Calculated properties

[HSE06] Cu8S6Si (space group Pmn21): valence-band Nv*K* at the HSE06 level = 1.0, smallest principal hole effective mass (HSE06) = 1.02 m_e, maximum effective mass of holes over all directions with the HSE06 hybrid functional = 2.56 m_e, min[E_VB1(k) − E_VB2(k)] for the top two valence bands near the VBM (HSE06) = 0.11 eV, assured hole Fermi surface complexity factor (HSE06) = 1.0, assured valence-band density of states effective mass at the HSE06 level = 1.42 m_e
[HSE06] Ca2Pb4S7Sr (space group I4/mmm): valence-band Nv*K* at the HSE06 level = 8.4, smallest principal hole effective mass (HSE06) = 0.18 m_e, min[E_VB1(k) − E_VB2(k)] for the top two valence bands near the VBM (HSE06) = 0.00 eV, assured hole Fermi surface complexity factor (HSE06) = 8.4, assured valence-band density of states effective mass at the HSE06 level = 1.13 m_e
[HSE06] AgMgBeAlTe4 (space group I-4): valence-band Nv*K* at the HSE06 level = 0.9, smallest principal hole effective mass (HSE06) = 0.48 m_e, maximum effective mass of holes over all directions with the HSE06 hybrid functional = 0.66 m_e, min[E_VB1(k) − E_VB2(k)] for the top two valence bands near the VBM (HSE06) = 0.05 eV, assured hole Fermi surface complexity factor (HSE06) = 0.9, assured valence-band density of states effective mass at the HSE06 level = 0.54 m_e
[HSE06] In4S5Se (space group Pmmn): valence-band Nv*K* at the HSE06 level = 2.6, smallest principal hole effective mass (HSE06) = 0.37 m_e, maximum effective mass of holes over all directions with the HSE06 hybrid functional = 3.99 m_e, min[E_VB1(k) − E_VB2(k)] for the top two valence bands near the VBM (HSE06) = 0.09 eV, assured hole Fermi surface complexity factor (HSE06) = 2.6, assured valence-band density of states effective mass at the HSE06 level = 1.69 m_e
[HSE06] Al4As3P (space group I-42m): valence-band Nv*K* at the HSE06 level = 2.0, smallest principal hole effective mass (HSE06) = 0.60 m_e, maximum effective mass of holes over all directions with the HSE06 hybrid functional = 0.61 m_e, min[E_VB1(k) − E_VB2(k)] for the top two valence bands near the VBM (HSE06) = 0.00 eV, assured hole Fermi surface complexity factor (HSE06) = 2.0, assured valence-band density of states effective mass at the HSE06 level = 0.97 m_e
[HSE06] B3 beryllium telluride: valence-band Nv*K* at the HSE06 level = 2.2, smallest principal hole effective mass (HSE06) = 0.37 m_e, maximum effective mass of holes over all directions with the HSE06 hybrid functional = 0.37 m_e, min[E_VB1(k) − E_VB2(k)] for the top two valence bands near the VBM (HSE06) = 0.00 eV, assured hole Fermi surface complexity factor (HSE06) = 2.2, assured valence-band density of states effective mass at the HSE06 level = 0.63 m_e
[HSE06] chalcopyrite MgSiAs2 (space group I-42d): valence-band Nv*K* at the HSE06 level = 0.9, smallest principal hole effective mass (HSE06) = 0.25 m_e, maximum effective mass of holes over all directions with the HSE06 hybrid functional = 0.53 m_e, min[E_VB1(k) − E_VB2(k)] for the top two valence bands near the VBM (HSE06) = 0.20 eV, assured hole Fermi surface complexity factor (HSE06) = 0.9, assured valence-band density of states effective mass at the HSE06 level = 0.36 m_e
[HSE06] AgAlTe2 (silver aluminum ditelluride) (space group I-42d): valence-band Nv*K* at the HSE06 level = 0.9, smallest principal hole effective mass (HSE06) = 0.36 m_e, maximum effective mass of holes over all directions with the HSE06 hybrid functional = 0.64 m_e, min[E_VB1(k) − E_VB2(k)] for the top two valence bands near the VBM (HSE06) = 0.10 eV, assured hole Fermi surface complexity factor (HSE06) = 0.9, assured valence-band density of states effective mass at the HSE06 level = 0.47 m_e
[HSE06] ZnBeS2 (space group Pmc21): valence-band Nv*K* at the HSE06 level = 2.0, smallest principal hole effective mass (HSE06) = 0.34 m_e, maximum effective mass of holes over all directions with the HSE06 hybrid functional = 13.64 m_e, min[E_VB1(k) − E_VB2(k)] for the top two valence bands near the VBM (HSE06) = 0.25 eV, assured hole Fermi surface complexity factor (HSE06) = 2.0, assured valence-band density of states effective mass at the HSE06 level = 1.32 m_e
[HSE06] InS2Y (space group R-3m): valence-band Nv*K* at the HSE06 level = 1.2, smallest principal hole effective mass (HSE06) = 0.16 m_e, maximum effective mass of holes over all directions with the HSE06 hybrid functional = 0.53 m_e, min[E_VB1(k) − E_VB2(k)] for the top two valence bands near the VBM (HSE06) = 1.72 eV, assured hole Fermi surface complexity factor (HSE06) = 1.2, assured valence-band density of states effective mass at the HSE06 level = 0.35 m_e
[HSE06] Al3AsS3 (space group Pc): valence-band Nv*K* at the HSE06 level = 2.4, smallest principal hole effective mass (HSE06) = 1.42 m_e, maximum effective mass of holes over all directions with the HSE06 hybrid functional = 9.03 m_e, min[E_VB1(k) − E_VB2(k)] for the top two valence bands near the VBM (HSE06) = 0.10 eV, assured hole Fermi surface complexity factor (HSE06) = 1.1, assured valence-band density of states effective mass at the HSE06 level = 2.59 m_e
[HSE06] AgS2Tm (space group I41md) (remark: without spin-orbit coupling): valence-band Nv*K* at the HSE06 level = 5.9, smallest principal hole effective mass (HSE06) = 0.40 m_e, maximum effective mass of holes over all directions with the HSE06 hybrid functional = 3.46 m_e, min[E_VB1(k) − E_VB2(k)] for the top two valence bands near the VBM (HSE06) = 0.00 eV, assured hole Fermi surface complexity factor (HSE06) = 5.9, assured valence-band density of states effective mass at the HSE06 level = 1.83 m_e
[HSE06] AlInP2 (space group Cm): valence-band Nv*K* at the HSE06 level = 1.0, smallest principal hole effective mass (HSE06) = 0.38 m_e, maximum effective mass of holes over all directions with the HSE06 hybrid functional = 1.29 m_e, min[E_VB1(k) − E_VB2(k)] for the top two valence bands near the VBM (HSE06) = 0.05 eV, assured hole Fermi surface complexity factor (HSE06) = 1.0, assured valence-band density of states effective mass at the HSE06 level = 0.70 m_e
[HSE06] Cd3Se2Te (space group Fdd2): valence-band Nv*K* at the HSE06 level = 1.2, smallest principal hole effective mass (HSE06) = 0.59 m_e, maximum effective mass of holes over all directions with the HSE06 hybrid functional = 0.79 m_e, min[E_VB1(k) − E_VB2(k)] for the top two valence bands near the VBM (HSE06) = 0.03 eV, assured hole Fermi surface complexity factor (HSE06) = 1.2, assured valence-band density of states effective mass at the HSE06 level = 0.73 m_e